Simulation summary

- HfO2 (Pca21), C on O's site next to a vacancy of O, charge +1, spin 1/2, on the O site with 4 Hf at a mean 2.18 Å and the O site with 4 Hf at a mean 2.18 Å, about C1 symmetry, nucleus: Hf with 7 O at 2.02 to 2.25 Å, 4.45 Å from the atom with the most spin: HSE06 hybrid DFT (remark: this charge is never the stable one; the electron may be partly the host's own; the isotropic part lacks core polarization) isotropic ¹⁷⁷Hf hyperfine coupling a 18.4 MHz, axial ¹⁷⁷Hf hyperfine coupling b (A∥ = a + 2b) 1.51 MHz